crystal  symmetry  method  remark  magnetic moment per atom [μB/atom]
BaNi₃O₆  No. 12  r2SCAN meta-GGA  -  0.00
Sr₃MoO₆  No. 148  DFT (PBEsol)  -  0.00
WBr₂Cl₂  No. 13  r2SCAN meta-GGA  -  0.40
Cs₂Bi₄OF₁₂  No. 216  r²SCAN+rVV10  -  0.00
Y₂TiAl₃  No. 166  r2SCAN meta-GGA  -  0.00
Na2BeB6  P4/mmm  DFT (PBE)  -  0.00
CaIrP  No. 198  r2SCAN meta-GGA  -  0.00
Li₅Mg₂Ge  No. 123  HSE06 hybrid DFT  -  0.00
LiAgIn₂Te₄  No. 82  r2SCAN meta-GGA  -  0.00
MgSc2S4  Fd-3m  r2SCAN meta-GGA  -  0.00
SrCaCu2O4  P4/mmm  r2SCAN meta-GGA  -  0.00
KInSn₂S₆  No. 1  r²SCAN+rVV10  -  0.00
KY2CuS4  C2/m  r2SCAN meta-GGA  -  0.00
K₄Nb₃O₈(OH)₂  No. 38  r2SCAN meta-GGA  -  0.00
YCoGa₂  No. 63  DFT (PBE)  -  0.00
Ra3MoO6  P-1  r2SCAN meta-GGA  -  0.00
Ag₃Sb  No. 223  DFT (PBEsol)  -  0.00
Ba₂AsF  No. 43  r²SCAN+rVV10  -  0.00
Pt₆Be₂Al₇  No. 164  r2SCAN meta-GGA  -  0.00
RbCdAs  P-6m2  r²SCAN+rVV10  -  0.00
KVF₆  No. 166  PBE+U  -  0.00
Nb₃ReFe₃  No. 191  r2SCAN meta-GGA  -  0.00
BiAuBr₆  No. 2  r²SCAN+rVV10  -  0.00
Sr2CrSbO6  R-3  r2SCAN meta-GGA  -  0.00
CrMn₃Sb₄  No. 10  r2SCAN meta-GGA  -  1.83
Li5GeN3  C2/m  r²SCAN+rVV10  -  0.00
Prussian blue analogue CsMnCr(CN)₆  -  r2SCAN meta-GGA  -  0.13
NiMnTeO₆  No. 102  HSE06 hybrid DFT  -  0.56
Hf₂TaWNi₄  No. 123  r2SCAN meta-GGA  -  0.00
IrPtAl2  P4/mmm  r2SCAN meta-GGA  -  0.00
SrSmFeO₄  No. 107  r²SCAN+U  4f moments left out  0.00
Hf₂N₂S  No. 194  r2SCAN meta-GGA  -  0.00